First-principles data

tin(II) oxide (SnO) (Pmn2_1), shear strain of +1.2% between the [100] and [001] directions by DFT (LDA) -> theoretical electronic band gap 1.22 eV; vs expt.: unstrained SnO (P4/nmm): band gap 0.7 eV (indirect, approximate)
Nb2Os (P-3m1) by DFT-HSE06 -> average DOS within approximately ±0.2 eV of the Fermi level 0.291 states/eV per atom, polycrystalline shear modulus in the Voigt-Reuss-Hill approximation 126.1 GPa, Young's modulus E in the Hill approximation 326.6 GPa, C11 420.6 GPa, C12 168.7 GPa, C13 199.7 GPa
BaPd2P4 (I4/mmm) by DFT-PBEsol -> mean atomic volume 19.4 Å3/atom
FrCu3S2 (P-3m1) by DFT-PBEsol -> Debye temperature ΘD from the average sound velocity 153.9 K
Fe3PtPd2 (Cmmm) by MS1 (remark: doubtful: it includes the strain energy of another functional's geometry) -> formation enthalpy -0.23 eV per atom
ordered In0.6Ga0.4P (I-4m2) by GFN1-xTB (tight binding) -> mean atomic volume 24.5 Å3/atom
ZnMoN2 (P6_3mc), ε_biax = +2% in the (10-10) plane by optB86b-vdW -> average DOS within approximately ±0.2 eV of the Fermi level 0.043 states/eV per atom
Hf2TiGeO8 (C222) by SCAN+rVV10 -> formation enthalpy -3.24 eV per atom